Ca2In6Cd in P-3m1 by DFT (r2SCAN) → near-Fermi-level density of states (DOS, window half-width ≈ 0.2 eV) 0.366 states/eV per atom
Ni2Ag2In5Bi in P3m1, #156, ε_biax = +1.5% in the (0001) plane by BEEF-vdW (remark: doubtful) → near-Fermi-level density of states (DOS, window half-width ≈ 0.2 eV) 0.482 states/eV per atom
Hf4Zr2FeAs2 in Amm2, #38, uniaxial [010] strain of -3% by DFT (PBEsol) → near-Fermi-level density of states (DOS, window half-width ≈ 0.2 eV) 0.926 states/eV per atom, elastic strain energy 9.170 meV/atom, uniaxial stress (tension positive) -5.066 GPa
Nb2Ru3Mo4 in P-3m1, #164 by AM05 → near-Fermi-level density of states (DOS, window half-width ≈ 0.2 eV) 1.073 states/eV per atom
ordered PbGe0.75Sn0.25 in Cmm2, #35, ε_biax = +1% in the (100) plane by hybrid DFT (HSE06) → near-Fermi-level density of states (DOS, window half-width ≈ 0.2 eV) 0.205 states/eV per atom
RhPt3Pd2 in P4/mmm by DFT (r2SCAN) → near-Fermi-level density of states (DOS, window half-width ≈ 0.2 eV) 1.803 states/eV per atom
Au2CuSn in Fm-3m, #225 by WC → near-Fermi-level density of states (DOS, window half-width ≈ 0.2 eV) 0.269 states/eV per atom, average Fermi velocity 8.966 10⁵ m/s
Sc4BSb2 in I4/mmm, -1% biaxial strain in the (100) plane by N12 → near-Fermi-level density of states (DOS, window half-width ≈ 0.2 eV) 0.680 states/eV per atom, elastic strain energy 2.991 meV/atom, mean in-plane normal stress in the tension-positive convention -2.208 GPa
WP (tungsten phosphide) in I41md, #109 by HISS+SOC → near-Fermi-level density of states (DOS, window half-width ≈ 0.2 eV) 0.389 states/eV per atom, average Fermi velocity 5.972 10⁵ m/s
BaVNiP2 in I-4m2, #119 by SCAN → near-Fermi-level density of states (DOS, window half-width ≈ 0.2 eV) 0.333 states/eV per atom, spin polarization around the Fermi energy 54.30 %, maximum site-projected spin moment 1.249 μ_B
CoNi5Cu4 in P4/mmm, #123, uniaxial [100] strain of -1.6% by DFT (r2SCAN) (remark: doubtful: the average over energy may be far from the value at the Fermi level itself, and can even change the other way) → near-Fermi-level density of states (DOS, window half-width ≈ 0.2 eV) 0.885 states/eV per atom
IrRu5 in Cmmm, #65, P = 6 GPa by DFT (r2SCAN) → near-Fermi-level density of states (DOS, window half-width ≈ 0.2 eV) 0.939 states/eV per atom
LiMgLa2Ru2Si4 in C222, #21, +3% biaxial strain in (001), no Poisson relaxation by DFT (r2SCAN) → near-Fermi-level density of states (DOS, window half-width ≈ 0.2 eV) 0.737 states/eV per atom, elastic strain energy 22.69 meV/atom, mean in-plane normal stress in the tension-positive convention 6.033 GPa
PdAu4Ag3 in I4/mmm, #139, ε_biax = -1.2% in the (001) plane by r²SCAN+D3(BJ)+SOC → near-Fermi-level density of states (DOS, window half-width ≈ 0.2 eV) 0.272 states/eV per atom, elastic strain energy 1.619 meV/atom, mean in-plane normal stress in the tension-positive convention -1.562 GPa
Cu4AgAl5 in P4/mmm by HSEsol (remark: doubtful: it relaxed to a cell whose proportions differ from the given one's by over 8%) → near-Fermi-level density of states (DOS, window half-width ≈ 0.2 eV) 0.249 states/eV per atom
LaAlGe (lanthanum aluminum germanide) in P-6m2, #187 by LDA+SOC → near-Fermi-level density of states (DOS, window half-width ≈ 0.2 eV) 0.201 states/eV per atom, average Fermi velocity 3.372 10⁵ m/s
HfAl3C3Si in R3m, #160 by r²SCAN+SOC → near-Fermi-level density of states (DOS, window half-width ≈ 0.2 eV) 0.443 states/eV per atom
K2MoBr5I in I4mm, #107 by DFT (PBEsol) → near-Fermi-level density of states (DOS, window half-width ≈ 0.2 eV) 0.537 states/eV per atom, spin polarization around the Fermi energy 100 %, maximum site-projected spin moment 1.599 μ_B
SbSe2 in P63/mmc, #194 by HSE06+D3(BJ) → near-Fermi-level density of states (DOS, window half-width ≈ 0.2 eV) 0.426 states/eV per atom
Ti2CoPtSi2 in R3m, #160, constrained to the Ti2CoNiSi2 lattice by HISS → near-Fermi-level density of states (DOS, window half-width ≈ 0.2 eV) 0.365 states/eV per atom
Ti6CoPt in I4/mmm, #139, ε_biax = +1% in the (001) plane by hybrid DFT (HSE06) (remark: doubtful: the average over energy may be far from the value at the Fermi level itself, and can even change the other way) → near-Fermi-level density of states (DOS, window half-width ≈ 0.2 eV) 0.843 states/eV per atom
TaMoW2 in Fm-3m by hybrid DFT (HSE06) → near-Fermi-level density of states (DOS, window half-width ≈ 0.2 eV) 0.304 states/eV per atom
CsCl-type LuZn, -2.4% biaxial strain in (001), no Poisson relaxation by DFT (PBEsol) → near-Fermi-level density of states (DOS, window half-width ≈ 0.2 eV) 0.883 states/eV per atom, average Fermi velocity 3.698 10⁵ m/s, elastic strain energy 12.92 meV/atom, mean in-plane normal stress in the tension-positive convention -4.419 GPa
CeAuOS in Cmme, #67, shear strain of +3.6% between the [010] and [001] directions by DFT (r2SCAN) → near-Fermi-level density of states (DOS, window half-width ≈ 0.2 eV) 1.816 states/eV per atom, spin polarization around the Fermi energy 86.42 %, maximum site-projected spin moment 0.725 μ_B